Crystal & Symmetry & Case & Theory & Result \\
\hline
FeLaSe3 & Pnma & ISPIN = 1 & GGA-PBEsol & density of states within about 0.4 eV of the Fermi energy 1.111 states/eV per atom; energy difference E − E(FM start) 293.6 meV per Fe atom \\
Mo2S8TaW & Cm & (100) biaxial strain, ε = -3.6% & LDA & density of states within about 0.4 eV of the Fermi energy 0.306 states/eV per atom \\